First-principles data

molybdenum film growth reaction Mo(C6H6)2(g) + 6 CH3CH2OH(g) → Mo(s) + 6 CH3CHO(g) + 6 C2H4(g)
functional: rev-vdW-DF2
remark: this method missed its lab check, putting depositions too far uphill
reaction energy (electronic): 5.20 eV
ΔG_rxn (200 °C, each gas at 1 bar): 0.02 eV
ΔG_rxn (300 °C, each gas at 1 bar): -0.90 eV
ΔG_rxn (400 °C, each gas at 1 bar): -1.81 eV

reaction Ru(Me-amd)2(CO)2(g) + 8 O3(g) → Ru(s) + 4 CO2(g) + 4 HCN(g) + 2 CO(g) + 7 H2(g) + 8 O2(g), Me-amd: N,N'-dimethylacetamidinate
functional: RPBE//rev-vdW-DF2
remark: this method missed its lab check, putting depositions too far uphill
reaction energy (electronic): -19.66 eV
ΔG_rxn (200 °C, each gas at 1 bar): -31.79 eV
ΔG_rxn (300 °C, each gas at 1 bar): -33.96 eV
ΔG_rxn (400 °C, each gas at 1 bar): -36.13 eV

reaction Ir(acac)(CO)2(g) + 3 O3(g) → Ir(s) + 7 CO(g) + 7/2 H2(g) + 3 O2(g), acac: acetylacetonate
functional: r²SCAN+rVV10//rev-vdW-DF2
remark: this method missed its lab check, putting depositions too far uphill
reaction energy (electronic): -2.38 eV
ΔG_rxn (200 °C, each gas at 1 bar): -9.96 eV
ΔG_rxn (300 °C, each gas at 1 bar): -11.31 eV
ΔG_rxn (400 °C, each gas at 1 bar): -12.67 eV

reaction 1/2 [CoCl2]2(g) → Co(s) + Cl2(g)
functional: RPBE//rev-vdW-DF2
remark: this method missed its lab check, putting depositions too far uphill
reaction energy (electronic): 1.41 eV
ΔG_rxn (200 °C, each gas at 1 bar): 1.27 eV
ΔG_rxn (300 °C, each gas at 1 bar): 1.24 eV
ΔG_rxn (400 °C, each gas at 1 bar): 1.22 eV

the reaction Rh(MeCp)(chd)(g) + 6 N2H4(g) → Rh(s) + 12 HCN(g) + 27/2 H2(g), chd: 1,3-cyclohexadiene
functional: optB88-vdW//rev-vdW-DF2
remark: this method missed its lab check, putting depositions too far uphill
reaction energy (electronic): 12.77 eV
ΔG_rxn (200 °C, each gas at 1 bar): -3.47 eV
ΔG_rxn (300 °C, each gas at 1 bar): -6.08 eV
ΔG_rxn (400 °C, each gas at 1 bar): -8.73 eV

the reaction Co(acac)3(g) + 13/2 SiH2Cl2(g) → CoSi2(s) + 9/2 SiCl2(g) + 9/2 C2H2(g) + 6 CO(g) + 21/2 H2(g) + 4 HCl(g), acac: acetylacetonate
functional: RPBE//rev-vdW-DF2
remark: this method missed its lab check, putting depositions too far uphill
reaction energy (electronic): 25.21 eV
ΔG_rxn (200 °C, each gas at 1 bar): 7.52 eV
ΔG_rxn (300 °C, each gas at 1 bar): 4.38 eV
ΔG_rxn (400 °C, each gas at 1 bar): 1.22 eV

net ALD reaction MoCl5(g) + 13/2 SiH2I2(g) → MoSi2(s) + 13/2 H2(g) + 13/4 SiI4(g) + 5/4 SiCl4(g)
functional: rev-vdW-DF2
remark: this method missed its lab check, putting depositions too far uphill
reaction energy (electronic): -5.07 eV
ΔG_rxn (200 °C, each gas at 1 bar): -6.19 eV
ΔG_rxn (300 °C, each gas at 1 bar): -6.39 eV
ΔG_rxn (400 °C, each gas at 1 bar): -6.59 eV

reaction NbBr5(g) + 7 SiH4(g) → NbSi2(s) + 5 SiH3Br(g) + 13/2 H2(g)
functional: optB88-vdW//rev-vdW-DF2
remark: this method missed its lab check, putting depositions too far uphill
reaction energy (electronic): -1.41 eV
ΔG_rxn (200 °C, each gas at 1 bar): -3.48 eV
ΔG_rxn (300 °C, each gas at 1 bar): -3.88 eV
ΔG_rxn (400 °C, each gas at 1 bar): -4.29 eV

reaction 2 RuCp2(g) + 3 SiH3CH3(g) → Ru2Si3(s) + 23/2 C2H2(g) + 15/2 H2(g)
functional: optB88-vdW//rev-vdW-DF2
remark: this method missed its lab check, putting depositions too far uphill
reaction energy (electronic): 23.15 eV
ΔG_rxn (200 °C, each gas at 1 bar): 11.57 eV
ΔG_rxn (300 °C, each gas at 1 bar): 9.50 eV
ΔG_rxn (400 °C, each gas at 1 bar): 7.40 eV

the reaction 1/2 IrAl(s) + Al(CH3)3(g) → 1/2 IrAl3(s) + 3/4 C(s) + 9/4 CH4(g)
functional: r²SCAN+rVV10//rev-vdW-DF2
remark: this method missed its lab check, putting depositions too far uphill
reaction energy (electronic): -1.73 eV
ΔG_rxn (200 °C, each gas at 1 bar): -2.08 eV
ΔG_rxn (300 °C, each gas at 1 bar): -2.16 eV
ΔG_rxn (400 °C, each gas at 1 bar): -2.23 eV

reaction Al(N(CH3)2)3(g) + Ir(CH2CHCH2)(CO)3(g) → IrAl(s) + 3 CH3NCH2(g) + 3/2 C2H4(g) + 3 CO(g) + H2(g)
functional: rev-vdW-DF2
remark: this method missed its lab check, putting depositions too far uphill
reaction energy (electronic): 4.58 eV
ΔG_rxn (200 °C, each gas at 1 bar): -0.65 eV
ΔG_rxn (300 °C, each gas at 1 bar): -1.60 eV
ΔG_rxn (400 °C, each gas at 1 bar): -2.55 eV

reaction 2 Al(CH3CH(CH2)CH3)3(g) + 1/2 [RhCl(PF3)2]2(g) → RhAl(s) + Al(CH3CH(CH2)CH3)2Cl(g) + 4 CH3C(CH2)CH3(g) + 2 PF3(g) + 2 H2(g)
functional: optB88-vdW//rev-vdW-DF2
remark: this method missed its lab check, putting depositions too far uphill
reaction energy (electronic): 0.67 eV
ΔG_rxn (200 °C, each gas at 1 bar): -4.76 eV
ΔG_rxn (300 °C, each gas at 1 bar): -5.74 eV
ΔG_rxn (400 °C, each gas at 1 bar): -6.72 eV